Simulation summary

## Rb2CuTaS4 [Fddd]
an optimally tuned hybrid (PBE-based) results
SR exact-exchange weight from optimal tuning: 29.0 %
spatial spread of the Wannier orbital on which the hybrid functional is tuned: 2.26 Å²

## Sr2MgTeO6 [C2/m]
an optimally tuned hybrid (PBE-based) results
SR exact-exchange weight from optimal tuning: 27.8 %
spatial spread of the Wannier orbital on which the hybrid functional is tuned: 1.43 Å²

## Li2MgZrO4 [I-4m2]
an optimally tuned hybrid (PBE-based) results
SR exact-exchange weight from optimal tuning: 28.9 %
spatial spread of the Wannier orbital on which the hybrid functional is tuned: 1.01 Å²

## scheelite-type lutetium arsenate
an optimally tuned hybrid (PBE-based) results
SR exact-exchange weight from optimal tuning: 29.3 %
spatial spread of the Wannier orbital on which the hybrid functional is tuned: 0.90 Å²

## Ba2CdH6 [P-3m1]
an optimally tuned hybrid (PBE-based) results
SR exact-exchange weight from optimal tuning: 31.3 %
spatial spread of the Wannier orbital on which the hybrid functional is tuned: 4.34 Å²

## CsCuWSe4 [I-4]
an optimally tuned hybrid (PBE-based) results
SR exact-exchange weight from optimal tuning: 23.6 %
spatial spread of the Wannier orbital on which the hybrid functional is tuned: 3.01 Å²

## LiLuS2 [R-3m]
an optimally tuned hybrid (PBE-based) results
SR exact-exchange weight from optimal tuning: 30.9 %
spatial spread of the Wannier orbital on which the hybrid functional is tuned: 2.20 Å²

## BiCdO2Cl [P21/m]
an optimally tuned hybrid (PBE-based) results
SR exact-exchange weight from optimal tuning: 20.9 %
spatial spread of the Wannier orbital on which the hybrid functional is tuned: 1.57 Å²

## TlPaF6 [R-3]
an optimally tuned hybrid (PBE-based) results
SR exact-exchange weight from optimal tuning: 63.9 %
spatial spread of the Wannier orbital on which the hybrid functional is tuned: 1.82 Å²

## double perovskite Sr2ScSbO6 [P21/c]
an optimally tuned hybrid (PBE-based) results
SR exact-exchange weight from optimal tuning: 26.4 %
spatial spread of the Wannier orbital on which the hybrid functional is tuned: 1.16 Å²

## SrMg2Br6 [R-3]
an optimally tuned hybrid (PBE-based) results
SR exact-exchange weight from optimal tuning: 47.8 %
spatial spread of the Wannier orbital on which the hybrid functional is tuned: 1.79 Å²

## BaPa2O6 [P-3m1]
an optimally tuned hybrid (PBE-based) results
SR exact-exchange weight from optimal tuning: 24.2 %
spatial spread of the Wannier orbital on which the hybrid functional is tuned: 1.47 Å²

## CsSO3F (cesium fluorosulfate) [Ima2]
an optimally tuned hybrid (PBE-based) results
SR exact-exchange weight from optimal tuning: 46.3 %
spatial spread of the Wannier orbital on which the hybrid functional is tuned: 2.81 Å²

## CsTcO4 (cesium pertechnetate) [Pnma]
an optimally tuned hybrid (PBE-based) results
SR exact-exchange weight from optimal tuning: 25.9 %
spatial spread of the Wannier orbital on which the hybrid functional is tuned: 2.98 Å²

## Li2ZnGeO4 (lithium zinc germanate) [Pc]
an optimally tuned hybrid (PBE-based) results
SR exact-exchange weight from optimal tuning: 30.7 %
spatial spread of the Wannier orbital on which the hybrid functional is tuned: 0.89 Å²

## Sc2Hf5O13 [P1]
an optimally tuned hybrid (PBE-based) results
SR exact-exchange weight from optimal tuning: 26.7 %
spatial spread of the Wannier orbital on which the hybrid functional is tuned: 1.07 Å²